First-principles data

Q: What does OFR2 give for a neutral zirconium vacancy defect (Vac_{Zr}) (site 1 of 2) in ordered Zr0.75Ti0.25N (space group Cmmm, orthorhombic) (supercell size: 32 atoms, reference: pure elements) (remark: doubtful: it includes the strain energy of another functional's geometry)?
A: The defect formation energy is 2.42 eV.

Task: estimate the r2SCAN result for the NiNbTa (110) surface (space group Fmmm, orthorhombic) (thickness t = 4.2 Å).
Answer: mean distance to the nearest neighbour 2.509 Å, distance between the film's outermost nuclei 2.892 Å and shortest distance between two atoms 2.458 Å

Q: What does HSE06 give for the layered perovskite ZnK2F4 (001) surface (thickness t = 13.0 Å)?
A: The electron affinity is 0.64 eV.

Task: estimate the r2SCAN result for sulfur at the selenium position (S_{Se}) in In2Ni3Se2 (space group R-3m, rhombohedral) (1/8 substitution).
Answer: substitution energy -0.47 eV

Q: What does r2SCAN+rVV10 give for neutral antisite germanium on the nickel sublattice (Ge_{Ni}) (next to 2 Ni, 2 Pd and 6 Si) in Ni7PdGe2Si6 (space group Pm, monoclinic) (32-atom supercell)?
A: The density of states within about 0.4 eV of the Fermi level is 0.336 states/eV per atom.

Q: What does LAK give for the AlLiSe2 (110) surface (space group I-42d, tetragonal) (thickness t = 10.3 Å) (remark: doubtful: it includes the strain energy of another functional's geometry)?
A: The surface energy is 0.59 J/m2.

Task: estimate the PBEsol result for the (001) surface of Sr5Ca2 (space group C2/m) (9.1 Å film).
Answer: work function 2.52 eV

Task: estimate the HSEsol result for the ordered Mg0.5Zn0.5Se (100) surface (space group Pmn21, orthorhombic) (thickness t = 10.2 Å).
Answer: ionization energy 6.58 eV

Task: estimate the PBEsol result for a neutral cobalt vacancy defect (Vac_{Co}) in Co2ScC (space group P6222, hexagonal) (36-atom supercell).
Answer: density of states within about 0.4 eV of the Fermi level 0.775 states/eV per atom

Q: What does HSE06 give for MnPbLi2Cl6 (space group R-3, rhombohedral)?
A: The elastic constant C44 is 12.42 GPa, the largest spin moment on one atom is 4.621 μB, the Poisson's ratio (Hill average) is 0.314, the longitudinal speed of sound in a polycrystal is 3.674 km/s, the transverse speed of sound in a polycrystal is 1.914 km/s and the elastic Debye temperature is 219.8 K.

Task: estimate the SCAN+rVV10 result for tellurium at the antimony position (Te_{Sb}) in InSb (space group P3m1, trigonal) (1/18 substitution) (remark: doubtful).
Answer: substitution energy -0.05 eV

Q: What does HISS give for InSiTe3 (space group C2/m, monoclinic)?
A: The calculated band gap is 1.33 eV.